At the DFT (r2SCAN) level, Zr2IrGa8 [P4/mmm] shows a minimum Ir–Ga interatomic distance of 2.51 Å, a shortest Ga–Ga distance of 2.75 Å and a minimum Zr–Ga interatomic distance of 2.88 Å.
At the r²SCAN shifted to the HSE06 gap level, Na₅SbO₅ [C2/c] shows a zero-frequency electronic refractive index of 1.65, an electronic contribution to the dielectric constant of 2.73, a refractive index at 589 nm of 1.69, a Δn(λ → ∞) of 0.053, a birefringence (λ = 589 nm) of 0.060 and an Abbe number of 25.
At the r²SCAN+rVV10 level, Tl₂ZrSe₃ [P2₁/m] shows a shear modulus μ of 18.5 GPa, an elastic modulus (E) of 47.1 GPa, a transverse contraction ratio of 0.28, a density of 7.30 g/cm3, a bulk modulus B of 35.0 GPa and a universal elastic anisotropy index of 1.7.
At the r²SCAN+U level, ZrVO₄ [I4₁/a] shows an average Bader charge of Zr of 2.72 e, an average Bader charge of V of 2.19 e and an average Bader charge of O of -1.23 e.